DFT results

RuO₂* → RuO* + O* on Ru(0001) precovered with 3.9 CO/nm², 1.02 nm² cell
functional: harmonic transition-state theory on r2SCAN+rVV10//rev-vdW-DF2
remark: the same calculation in rev-vdW-DF2 missed its lab check on clean surfaces' barriers
log10 of the forward rate coefficient in s⁻¹ at 200 °C: 7.4
log10 of the forward rate coefficient in s⁻¹ at 300 °C: 8.3
log10 of the forward rate coefficient in s⁻¹ at 400 °C: 8.9
log10 of the reverse rate constant in s⁻¹ at 300 °C, per site at unit coverages: 3.1